First-principles data

formula & symmetry & system & functional & net spin magnetization integrated over the cell [Bohr magnetons] & maximum atom-resolved spin moment [Bohr magnetons] \\
\hline
GaAl$_{6}$BN$_{8}$ & F$\bar{4}$3m, #216 & neutral Al monovacancy (V$_\text{Al}$), 32-atom cell & mBJ & 3 & 0.588 \\